monoclinic BiSbSeTe$_{2}$ (Pm, #6), isolated sheet, 1 layer | r²SCAN | calculated band-gap energy: 0.8 eV
tetragonal ordered Sc$_{0.5}$In$_{0.5}$N (P4/mmm, #123) | PET-OMAD-S+D3(BJ) (machine-learned potential) | cell volume per atom: 12 Å³ per atom
beta-Sn3N4 (P63/m) | LAK | calculated band-gap energy: 0.6 eV; vs measured: Sn3N4 (γ, spinel, Fd-3m): band gap = 1.55 eV
orthorhombic ZrVP (001) (Pnma, #62), 7.8 Å film | GGA-PBEsol | surface energy per unit area: 2.5 J m⁻²
cubic perovskite BaTiO$_{3}$ | HSE06 | calculated band-gap energy: 3.3 eV; vs measured: band gap = 3.41 eV (thermal gap from high-temperature equilibrium conductivity (above 600 C), conductivity minimum vs PO2)
InGa2Se2S (Cm), sheet, 2 layers | GGA-PBE | conduction-band effective mass: 0.17 mₑ
NaLiGa8 (C2/m) | r2SCAN+D4 | electronic density of states near the Fermi level (within about 0.4 eV): 0.189 states/eV per atom
trigonal PtSTe (P3m1, #156), Sb on the Te site, 1 in 9 | GGA-PBEsol | cell parameter a: 3.827 Å | lattice parameter c: 4.760 Å | average distance from the dopant site to its 3 nearest neighbors: 2.659 Å | relative change in volume per atom: -0.281 %
CsCl-type LaHg (110) (Pm$\bar{3}$m, #221), 8.3 Å film | GGA-PBE | surface energy per unit area: 0.7 J m⁻²
face-centered cubic In (111), 10.7 Å film | PET-OMAD-S (machine-learned potential) | surface energy per unit area: 0.4 J m⁻²; vs measured: In (I4/mmm): mean surface energy = 0.63 J/m² (generally measured just below melting point)
L11 CuNi (R-3m), (11-20) surface, 5.0 Å film | r²SCAN | work function Φ: 4.5 eV
cubic NbCu$_{2}$ (Fd$\bar{3}$m, #227), Pt on the Cu site, 1 in 16 | GGA-PBEsol | electronic density of states near the Fermi level (within about 0.4 eV): 1.234 states/eV per atom
monoclinic TiVS$_{4}$ (P2/m, #10), isolated sheet, 2 layers | PBE+D3(BJ) | work function Φ: 5.6 eV
orthorhombic TiMo$_{2}$CrB$_{4}$ (Amm2, #38), neutral N at an interstitial site, 24-atom cell | GGA-PBE | electronic density of states near the Fermi level (within about 0.4 eV): 0.501 states/eV per atom | spin polarisation near the Fermi level: 4.43 % | net magnetic moment of the simulation cell (spin only): 0.592 μB | largest local spin magnetic moment μ$_{spin}$: 0.372 μB
Cs2ZrI6 (Fm-3m), (111) surface, 13.3 Å film | r²SCAN | ionization energy: 5.9 eV
ordered Ta$_{0.5}$Nb$_{0.5}$Se$_{0.75}$S$_{0.25}$Te, isolated sheet | GGA-PBE | enthalpy of mixing from the two-dimensional end members TaNbSe$_{2}$Te$_{2}$ and TaNbS$_{2}$Te$_{2}$ of the same structure type: -0.678 meV per atom
orthorhombic ordered NiGe$_{0.5}$Si$_{0.5}$ (110) (Pmm2, #25), 6.9 Å film | GGA-PBE | work function Φ: 4.7 eV
rhombohedral TiSiC$_{2}$ (11$\bar{2}$0) (R3m, #160), 7.9 Å film | HSE06 | calculated band-gap energy: 1.5 eV
monoclinic Na$_{3}$HF$_{2}$ (001) (C2/m, #12), 19.0 Å film | GGA-PBEsol | conduction band minimum below the vacuum level: 0.7 eV
2H-TaS2 (P63/mmc) | optB88-vdW (remark: doubtful) | electronic density of states near the Fermi level (within about 0.4 eV): 0.627 states/eV per atom
orthorhombic NbIrSi (001) (Pnma, #62), 10.9 Å film | GGA-PBEsol | electronic density of states near the Fermi level (within about 0.2 eV): 0.704 states/eV per atom
rhombohedral ordered AlP$_{0.5}$Sb$_{0.5}$ (11$\bar{2}$0) (R3m, #160), 4.1 Å film | LAK | calculated band-gap energy: 2.2 eV
testibiopalladite (PdSbTe), (001) slab, 6.6 Å film | GGA-PBE | surface energy per unit area: 0.4 J m⁻²
SnBiSbTe4 (R3m), sheet, 1 layer | LDA | E$_{form}$: -0.1 eV atom⁻¹
tetragonal LaSiGeNbO$_{8}$ (I$\bar{4}$m2, #119) | r²SCAN | cell volume per atom: 12 Å³ per atom
hexagonal TaMoSe$_{4}$ (P$\bar{6}$m2, #187) | LAK | electronic density of states near the Fermi level (within about 0.4 eV): 0.336 states/eV per atom
tetragonal ordered Mg$_{0.5}$Zn$_{0.5}$Al$_{2}$O$_{4}$ (I$\bar{4}$m2, #119), Pb on the Al site, 1 in 8 | PBE+D3(BJ) (remark: doubtful) | net magnetic moment of the simulation cell (spin only): 0.241 μB | largest local spin magnetic moment μ$_{spin}$: 0.062 μB
tetragonal Sr$_{2}$AlNbO$_{6}$ (P4/mmm, #123) | r²SCAN | cell parameter a: 3.932 Å | lattice parameter c: 7.792 Å | theoretical density: 5.392 g/cc | mean NN distance: 2.083 Å | average bond length from Nb to its 6 closest atoms: 1.962 Å
monoclinic PtAs$_{2}$ (C2/m, #12) | optB88-vdW | calculated band-gap energy: 0.0 eV; vs measured: PtAs2 (Pa-3): band gap = 0.8 eV (thermal gap)
rhombohedral ordered AlP$_{0.5}$As$_{0.5}$ (11$\bar{2}$0) (R3m, #160), 13.8 Å film | HSE06@PBE | calculated band-gap energy: 1.6 eV
rhombohedral ordered InSe$_{0.5}$S$_{0.5}$ (R3m, #160), isolated sheet, 4 layers | LDA (remark: doubtful: the run may have ended in a false, metastable or unconverged electronic or spin state) | ionization energy: 6.1 eV
HfZrN2 (C2/m), (010) surface, 4.8 Å film | GGA-PBE | surface energy per unit area: 2.7 J m⁻²